With HSE06 on r2SCAN geometries, we obtain for a Zn atom (bonded to 5 O at 1.90 to 2.37 Å) in amorphous Ga-Zn-O with Ga:Zn = 1:1 (sample 1, generated by quenching, no defect introduced) (remark: such values missed their lab check; a learned potential made the glass) a quadrupole coupling C_Q of ⁶⁷Zn of -27.4 MHz.

With rev-vdW-DF2, we obtain for CHCHCHC adsorbed on Si-terminated C54-TiSi2(111) (remark: the surface itself rearranges) a net Bader charge on the adsorbate of -2.52 e, a work function change on adsorption (one adsorbate per 1.36 nm²) of -0.22 eV and a highest harmonic wavenumber of the adsorbate of 3077 cm-1.